Compound & Case & Theory & Remark & (+2/+1) charge transition level above the VBM of amorphous La$_{2}$O$_{3}$ [eV] \\
\hline
oxygen vacancy near the a-La$_{2}$O$_{3}$/a-SiO$_{2}$ interface & 1.6 Å into the amorphous SiO2 from interface 1 & HSE06 & one site in one model; a metastable level; the defect moves or rebonds away from this site; a nearby site is lower; a lower state of another sort isn't counted; this method missed its lab check & 4.34 \\